DFT results

Calculations on ordered Ba0.5Sr0.5AuAs0.25P0.75 (No. 5) with PET-MAD-S 1.6 (machine-learned potential) yield a shear modulus (Hill average) of 31.92 GPa, a Young's modulus (Hill average) of 81.86 GPa, a highest zone-centre vibration of the computed cell of 347.2 cm⁻¹, an energy of mixing from BaSrAu2P2 and BaSrAu2As2 in the I-4m2 structure of 3.492 meV/atom, a Poisson's ratio (Hill average) of 0.282 and a longitudinal speed of sound in a polycrystal of 3.677 km/s. Calculations on Ba3CaAu2O4Cl2 (Pm) with PBEsol yield a shear modulus (Hill average) of 14.90 GPa, a Young's modulus (Hill average) of 40.49 GPa, a highest zone-centre vibration of the computed cell of 595.5 cm⁻¹, an energy of mixing from Ba2AuO2Cl and Ca2AuO2Cl in the R-3m structure of 25.39 meV/atom, a Poisson's ratio (Hill average) of 0.359 and a longitudinal speed of sound in a polycrystal of 3.417 km/s. With SevenNet-l3i5 (machine-learned potential), we obtain for GaAl2Li3S6 (No. 8) a shear modulus (Hill average) of 15.84 GPa, a Young's modulus (Hill average) of 43.56 GPa, a highest zone-centre vibration of the computed cell of 450.2 cm⁻¹, an energy of mixing from LiAlS2 and LiGaS2 in the R3m structure of -3.000 meV/atom, a Poisson's ratio (Hill average) of 0.375 and a longitudinal speed of sound in a polycrystal of 5.516 km/s. Calculations on GaB5P6 (No. 156) with MACE-MPA-0 (machine-learned potential) yield a shear modulus (Hill average) of 74.59 GPa, a Young's modulus (Hill average) of 188.4 GPa, an elastic constant C11 of 220.9 GPa, an elastic constant C12 of 76.43 GPa, an elastic constant C13 of 72.39 GPa and an elastic constant C33 of 322.3 GPa. With PET-OMat-S (machine-learned potential), we obtain for MnFeCoNi (P3m1) a shear modulus (Hill average) of 118.4 GPa, a Young's modulus (Hill average) of 280.6 GPa, an elastic constant C11 of 340.2 GPa, an elastic constant C12 of 91.65 GPa, an elastic constant C13 of 34.95 GPa and an elastic constant C33 of 337.3 GPa. Experiment gives MnFeCoNi (Fm-3m) a shear modulus of 77 GPa (polycrystal). Calculations on Au2InSb (No. 187) with MACE-MPA-0 (machine-learned potential) yield a shear modulus (Hill average) of 13.92 GPa, a Young's modulus (Hill average) of 39.34 GPa, an elastic constant C11 of 85.21 GPa, an elastic constant C12 of 70.32 GPa, an elastic constant C13 of 61.17 GPa and an elastic constant C33 of 129.0 GPa. Calculations on Al4CoRh2Ir (No. 166) with SevenNet-0 (machine-learned potential) yield a shear modulus (Hill average) of 35.37 GPa, a Young's modulus (Hill average) of 100.1 GPa, an elastic constant C11 of 267.5 GPa, an elastic constant C12 of 166.7 GPa, an elastic constant C13 of 151.8 GPa and an elastic constant C33 of 277.6 GPa. Calculations on Ti2Al2BaO8 (No. 147) with SevenNet-l3i5 (machine-learned potential) yield a shear modulus (Hill average) of 26.95 GPa, a Young's modulus (Hill average) of 71.24 GPa, an elastic constant C11 of 117.6 GPa, an elastic constant C12 of 54.70 GPa, an elastic constant C13 of 43.00 GPa and an elastic constant C33 of 90.29 GPa. With MACE-MPA-0 (machine-learned potential), we obtain for AgCu3Sc4O8 (No. 166) a shear modulus (Hill average) of 39.18 GPa, a Young's modulus (Hill average) of 106.9 GPa, an elastic constant C11 of 196.6 GPa, an elastic constant C12 of 72.39 GPa, an elastic constant C13 of 88.17 GPa and an elastic constant C33 of 319.9 GPa. With PET-OMAD-S (machine-learned potential), we obtain for Ga2MoTa2 (No. 127) a shear modulus (Hill average) of 102.2 GPa, a Young's modulus (Hill average) of 261.2 GPa, an elastic constant C11 of 292.9 GPa, an elastic constant C12 of 179.3 GPa, an elastic constant C13 of 132.6 GPa and an elastic constant C33 of 291.2 GPa. Calculations on Ag2Ga2STe3 (C2) with HSE06 yield a shear modulus (Hill average) of 18.88 GPa, a Young's modulus (Hill average) of 50.02 GPa, a Poisson's ratio (Hill average) of 0.324, a longitudinal speed of sound in a polycrystal of 3.587 km/s, a transverse speed of sound in a polycrystal of 1.829 km/s and an elastic Debye temperature of 200.2 K. With SevenNet-0 (machine-learned potential), we obtain for Zr3Te (No. 123) a shear modulus (Hill average) of 38.71 GPa, a Young's modulus (Hill average) of 103.8 GPa, an elastic constant C11 of 169.4 GPa, an elastic constant C12 of 79.09 GPa, an elastic constant C13 of 86.90 GPa and an elastic constant C33 of 136.6 GPa. Calculations on Cu3Au-type Ir3Hf with SevenNet-0 (machine-learned potential) yield a shear modulus (Hill average) of 61.14 GPa, a Young's modulus (Hill average) of 170.8 GPa, an elastic constant C11 of 356.2 GPa, an elastic constant C12 of 237.2 GPa, an elastic constant C44 of 62.26 GPa and a Poisson's ratio (Hill average) of 0.397. Calculations on LaScV2O8 (I-4m2) with HSE06 yield a shear modulus (Hill average) of 43.60 GPa, a Young's modulus (Hill average) of 117.5 GPa, an energy of mixing from LaVO4 and ScVO4 in the I41/amd structure of 63.61 meV/atom, a Poisson's ratio (Hill average) of 0.348, a longitudinal speed of sound in a polycrystal of 6.617 km/s and a transverse speed of sound in a polycrystal of 3.198 km/s. With PET-OMat-S (machine-learned potential), we obtain for Bi8Pt4Pd3Ni (No. 164) a shear modulus (Hill average) of 24.25 GPa, a Young's modulus (Hill average) of 66.88 GPa, an elastic constant C11 of 119.3 GPa, an elastic constant C12 of 81.18 GPa, an elastic constant C13 of 74.01 GPa and an elastic constant C33 of 131.1 GPa. Calculations on Nb4InB2P (P-6m2) with PET-OMAD-S (machine-learned potential) yield a shear modulus (Hill average) of 95.14 GPa, a Young's modulus (Hill average) of 237.5 GPa, an elastic constant C11 of 261.7 GPa, an elastic constant C12 of 95.76 GPa, an elastic constant C13 of 107.8 GPa and an elastic constant C33 of 269.8 GPa. Calculations on SnCe3S8 (No. 221) with SevenNet-0 (machine-learned potential) yield a shear modulus (Hill average) of 7.53 GPa, a Young's modulus (Hill average) of 21.80 GPa, a highest zone-centre vibration of the computed cell of 263.1 cm⁻¹ and a Poisson's ratio (Hill average) of 0.448. Calculations on Al2GaIn2B3P8 (No. 16) with MACE-MPA-0 (machine-learned potential) yield a shear modulus (Hill average) of 36.69 GPa, a Young's modulus (Hill average) of 96.14 GPa, a highest zone-centre vibration of the computed cell of 496.6 cm⁻¹, an energy of mixing from Ga3Al2B3P8 and In3Al2B3P8 in the P222 structure of 6.822 meV/atom, a Poisson's ratio (Hill average) of 0.310 and a Vickers hardness (empirical estimate) of 5.540 GPa. Calculations on Al3GaY3N7 (No. 8) with PET-MAD-S 1.6 (machine-learned potential) yield a shear modulus (Hill average) of 44.83 GPa, a Young's modulus (Hill average) of 122.2 GPa, a highest zone-centre vibration of the computed cell of 762.8 cm⁻¹, a Poisson's ratio (Hill average) of 0.363, a longitudinal speed of sound in a polycrystal of 6.782 km/s and a transverse speed of sound in a polycrystal of 3.147 km/s. Calculations on Ir5In3 (Cmmm) with PET-OMAD-S (machine-learned potential) yield a shear modulus (Hill average) of 72.29 GPa, a Young's modulus (Hill average) of 195.5 GPa and a Poisson's ratio (Hill average) of 0.352. With LDA, we obtain for SiGeBi2Te6 (P31m) a shear modulus (Hill average) of 15.11 GPa, a Young's modulus (Hill average) of 38.41 GPa, a highest zone-centre vibration of the computed cell of 397.6 cm⁻¹ and a Poisson's ratio (Hill average) of 0.271. With PET-OMAD-S (machine-learned potential), we obtain for ZrAgAl (Cmcm) a shear modulus (Hill average) of 50.59 GPa, a Young's modulus (Hill average) of 131.2 GPa, a Poisson's ratio (Hill average) of 0.297, a longitudinal speed of sound in a polycrystal of 5.021 km/s, a transverse speed of sound in a polycrystal of 2.700 km/s and an elastic Debye temperature of 342.3 K. With MACE-MPA-0 (machine-learned potential), we obtain for VW2Cr3 (P4/mmm) a shear modulus (Hill average) of 115.5 GPa, a Young's modulus (Hill average) of 311.2 GPa, an elastic constant C11 of 564.3 GPa, an elastic constant C12 of 222.9 GPa, an elastic constant C13 of 228.6 GPa and an elastic constant C33 of 554.3 GPa. With PET-MAD-S 1.6+D3(BJ) (machine-learned potential), we obtain for ZnFrI3 (No. 36) a shear modulus (Hill average) of 6.53 GPa, a Young's modulus (Hill average) of 16.33 GPa, a Poisson's ratio (Hill average) of 0.250, a longitudinal speed of sound in a polycrystal of 1.927 km/s, a transverse speed of sound in a polycrystal of 1.113 km/s and an elastic Debye temperature of 105.7 K.